When SnInAu₂Cd₂ (space group P4̄m2, tetragonal) is calculated with revTPSS (remark: doubtful: it includes the strain energy of another functional's geometry), the energy of mixing from CdAuSn and CdAuIn in the F-43m structure is 2.139 meV/atom.